{"formula": "CdTe (cadmium telluride)", "sg": "F-43m", "case": "Cd-site Sn at the 30° Te-core Shockley partial, Burgers vector 1/6⟨112⟩, line direction ⟨110⟩, glide plane (111), lowest-energy core found, one defect per 18.5 Å of line", "xc": "r2SCAN", "remark": "not checked against measurements", "+2/+1 charge-state transition energy in the bulk crystal, away from the dislocation, referenced to the bulk valence band edge [eV]": 0.38, "+1/0 charge-state transition energy in the bulk crystal, away from the dislocation, referenced to the bulk valence band edge [eV]": 0.69}
{"formula": "SiC (silicon carbide)", "sg": "P63mc", "case": "Si-site V at the C core of the vacancy-type Frank partial dislocation, polytype 4H, Burgers vector b = 1/4[0001], line sense ⟨11-20⟩, fault lying in (0001), best core structure located, defects 12.3 Å apart along the core", "xc": "r2SCAN", "remark": "not checked against measurements", "charge transition level ε(+1/0) at the dislocation core, relative to the bulk VBM [eV]": 0.71, "charge transition level ε(0/-1) at the dislocation core, relative to the bulk VBM [eV]": 1.43, "+1/0 charge-state transition energy in the bulk crystal, away from the dislocation, referenced to the bulk valence band edge [eV]": 0.98, "0/-1 charge-state transition energy in the bulk crystal, away from the dislocation, referenced to the bulk valence band edge [eV]": 1.76}
{"formula": "InP (indium(III) phosphide)", "sg": "F-43m", "case": "Si substituting for P at the In core of the Lomer edge dislocation, Burgers vector 1/2⟨110⟩, line along ⟨110⟩, glide plane (001), core structure: 5/7 ring, one defect per 16.7 Å of line", "xc": "r2SCAN", "remark": "not checked against measurements; includes the potential of a charged line, which depends on the cell; the crystal between the cell's cores is strongly sheared", "charge transition level ε(+1/0) at the dislocation core, relative to the bulk VBM [eV]": 0.45, "charge transition level ε(0/-1) at the dislocation core, relative to the bulk VBM [eV]": 0.51}
{"formula": "GaP (gallium(III) phosphide)", "sg": "F-43m", "case": "As_Ga at the Ga core of the 90° Shockley partial dislocation, Burgers vector 1/6⟨112⟩, line along ⟨110⟩, glide plane (111), core structure: glide set, with the double-period reconstruction, one defect per 15.4 Å of line", "xc": "HSE06 on r²SCAN geometries", "remark": "not checked against measurements; includes the potential of a charged line, which depends on the cell", "charge transition level ε(+2/+1) at the dislocation core, relative to the bulk VBM [eV]": 1.22, "charge transition level ε(+1/0) at the dislocation core, relative to the bulk VBM [eV]": 1.44}
{"formula": "GaAs (gallium(III) arsenide)", "sg": "F-43m", "case": "Ni in an interstitial site at the As core of the perfect 60° dislocation, Burgers vector 1/2⟨110⟩, line along ⟨110⟩, glide plane (111), core structure: glide set, with a 5/7 ring and a single period, one defect per 16.0 Å of line", "xc": "r2SCAN", "remark": "not checked against measurements", "charge transition level ε(+1/0) at the dislocation core, relative to the bulk VBM [eV]": 0.26, "+1/0 charge-state transition energy in the bulk crystal, away from the dislocation, referenced to the bulk valence band edge [eV]": 0.17}
{"formula": "Ge", "sg": "Fd-3m", "case": "Pd on Ge's site at the 30° Shockley partial, Burgers vector 1/6⟨112⟩, line along ⟨110⟩, glide plane (111), core structure: glide set, with its core atoms paired along the line, one defect per 16.1 Å of line", "xc": "HSE06 on r²SCAN geometries", "remark": "not checked against measurements; an electronic state is unsure", "-1/-2 charge-state transition energy in the bulk crystal, away from the dislocation, referenced to the bulk valence band edge [eV]": 0.65}
{"formula": "Si (silicon)", "sg": "Fd-3m", "case": "Pt dopant replacing Si at the Frank partial bounding an intrinsic stacking fault, Burgers vector 1/3⟨111⟩, line along ⟨110⟩, fault plane (111), core structure: 5/7 ring, with every atom fourfold, one defect per 15.4 Å of line", "xc": "HSE06 on r²SCAN geometries", "remark": "not checked against measurements", "0/-1 charge-state transition energy in the bulk crystal, away from the dislocation, referenced to the bulk valence band edge [eV]": 0.88}